Simulation summary

amorphous oxide of In and Zn in the atomic ratio 1:2, Zn atom (bonded to 3 O; to 4 O without the defect; 3.21 Å from the defect) at interstitial H (charge -1; as a hydroxyl; nearest metals Zn at 2.4 Å, Zn at 2.5 Å, In at 2.9 Å, Zn at 3.0 Å and In at 3.1 Å)
functional: r2SCAN
remark: not checked against measurements; a learned potential made the glass; it may ionize in a larger cell; metals trap two of the electrons, and in HSE06 such forms are almost never as stable as charge +1; includes a lasting rearrangement of the glass; without the cell's charged background, about 0.2 eV higher per unit of positive charge; with the core hole its sign may differ
initial-state Zn 1s core-level binding energy shift relative to the Zn average in the defect-free film: 0.49 eV
initial-state contribution to the Zn 1s binding energy shift, referenced to the same atom with no defect present: 0.30 eV

amorphous oxide of Ga and Zn in the atomic ratio 1:5, Zn atom (bonded to 4 O; 3.53 Å from the defect) at an O vacancy (charge 0; the missing O was bonded to 1 Ga and 2 Zn; nearest metals Ga at 1.5 Å, Zn at 1.5 Å, Zn at 1.8 Å, Ga at 3.1 Å and Zn at 3.2 Å)
functional: r2SCAN
remark: not checked against measurements; a learned potential made the glass; with the core hole its sign may differ
initial-state Zn 1s core-level binding energy shift relative to the Zn average in the defect-free film: -0.01 eV
initial-state contribution to the Zn 1s binding energy shift, referenced to the same atom with no defect present: -0.09 eV

amorphous oxide of Ga and Zn in the atomic ratio 2:1, Zn atom (bonded to 3 O and 1 H; to 4 O without the defect; 1.69 Å from the defect) at an O vacancy holding one H (charge +1; as H on metal; the missing O was bonded to 2 Ga and 1 Zn; nearest metals Zn at 1.7 Å, Ga at 1.8 Å, Ga at 3.1 Å, Ga at 3.3 Å and Ga at 3.3 Å)
functional: r2SCAN
remark: not checked against measurements; a learned potential made the glass; without the cell's charged background, about 0.2 eV higher per unit of positive charge; with the core hole its sign may differ
initial-state Zn 1s core-level binding energy shift relative to the Zn average in the defect-free film: 0.45 eV
initial-state contribution to the Zn 1s binding energy shift, referenced to the same atom with no defect present: 0.52 eV

amorphous oxide of In and Zn in the atomic ratio 1:3, Zn atom (neighbours O at 1.96, 1.99 and 2.04 Å; H at 1.67 Å; nearest metal Zn at 2.83 Å; 1.67 Å from the defect) at an O vacancy holding two H (charge 0; as two H on metals; the missing O was bonded to 4 Zn; nearest metals Zn at 1.7 Å, Zn at 2.0 Å, Zn at 2.5 Å, Zn at 3.1 Å and Zn at 3.4 Å)
functional: r2SCAN
remark: not checked against measurements; a learned potential made the glass; includes a lasting rearrangement of the glass; with the core hole its sign may differ
initial-state Zn 1s core-level binding energy shift relative to the Zn average in the defect-free film: 0.82 eV
initial-state contribution to the Zn 1s binding energy shift, referenced to the same atom with no defect present: 0.72 eV

amorphous oxide of Ga and Zn in the atomic ratio 1:2, Zn atom (bonded to 4 O; 3.48 Å from the defect) at an O vacancy (charge 0; the missing O was bonded to 1 Ga and 2 Zn; nearest metals Ga at 1.5 Å, Zn at 1.5 Å, Zn at 2.1 Å, Ga at 3.2 Å and Zn at 3.4 Å)
functional: r2SCAN
remark: not checked against measurements; a learned potential made the glass; with the core hole its sign may differ
initial-state Zn 1s core-level binding energy shift relative to the Zn average in the defect-free film: 0.03 eV
initial-state contribution to the Zn 1s binding energy shift, referenced to the same atom with no defect present: 0.05 eV

amorphous InGaZnO_x (In/Ga/Zn molar ratio 2/1/3), Zn atom (bonded to 4 O; 3.97 Å from the defect) at an O vacancy holding one H (charge -1; as H on metal; the missing O was bonded to 3 In and 1 Zn; nearest metals In at 2.0 Å, Zn at 2.4 Å, In at 2.4 Å, In at 2.5 Å and Zn at 2.9 Å)
functional: r2SCAN
remark: not checked against measurements; a learned potential made the glass; metals trap two of the electrons, and in HSE06 such forms are almost never as stable as charge +1; includes a lasting rearrangement of the glass; without the cell's charged background, about 0.2 eV higher per unit of positive charge; with the core hole its sign may differ
initial-state Zn 1s core-level binding energy shift relative to the Zn average in the defect-free film: 0.27 eV
initial-state contribution to the Zn 1s binding energy shift, referenced to the same atom with no defect present: -0.16 eV

amorphous InGaZnO_x (In/Ga/Zn molar ratio 5/1/3), Zn atom (bonded to 4 O; 2.88 Å from the defect) at an O vacancy holding one H (charge -1; as H on metal; the missing O was bonded to 3 In and 1 Zn; nearest metals In at 1.6 Å, In at 2.0 Å, Zn at 2.1 Å, In at 2.7 Å and In at 3.4 Å)
functional: r2SCAN
remark: not checked against measurements; a learned potential made the glass; it may ionize in a larger cell; metals trap two of the electrons, and in HSE06 such forms are almost never as stable as charge +1; without the cell's charged background, about 0.2 eV higher per unit of positive charge; with the core hole its sign may differ
initial-state Zn 1s core-level binding energy shift relative to the Zn average in the defect-free film: -0.17 eV
initial-state contribution to the Zn 1s binding energy shift, referenced to the same atom with no defect present: -0.03 eV

amorphous oxide of In and Zn in the atomic ratio 1:5, Zn atom (bonded to 4 O; to 5 O without the defect; 3.32 Å from the defect) at an O vacancy holding two H (charge 0; as two H on metals; the missing O was bonded to 2 In and 2 Zn; nearest metals Zn at 1.9 Å, In at 2.2 Å, In at 2.5 Å, Zn at 2.7 Å and Zn at 3.6 Å)
functional: r2SCAN
remark: not checked against measurements; a learned potential made the glass; with the core hole its sign may differ
initial-state Zn 1s core-level binding energy shift relative to the Zn average in the defect-free film: 0.55 eV
initial-state contribution to the Zn 1s binding energy shift, referenced to the same atom with no defect present: 0.27 eV